Simulation summary

## AlCo2 [No. 65]
r²SCAN results
density of states within about 0.2 eV of the Fermi level: 0.422 states/eV per atom
spin polarisation near the Fermi level: -11.24 %
largest spin moment on one atom: 2.110 μB

## FeCo4Ni8 [C2/m], (110) surface, 9.5 Å film
HSE06 results
remark: doubtful: the cells may be in different spin or electronic states, so their differences needn't come from the stated change
density of states within about 0.2 eV of the Fermi level: 0.220 states/eV per atom
spin polarisation near the Fermi level: -8.16 %
largest spin moment on one atom: 3.384 μB

## TiTe (titanium monotelluride) [No. 62], (001) facet, film 10.0 angstroms in thickness
HISS+SOC results
density of states within about 0.2 eV of the Fermi level: 0.200 states/eV per atom

## (100)-oriented YLaBC2 surface [No. 107], film 5.6 angstroms in thickness
HSE06 results
density of states within about 0.2 eV of the Fermi level: 0.497 states/eV per atom